DFT results

Compound; Space group; Theory; Remark; Magnetization M [μB per atom]
Hg3ZnS4; P3121; r2SCAN+rVV10; -; 0.00
CsCo2S2; I4/mmm; r2SCAN; the magnetic order is undecided; 0.00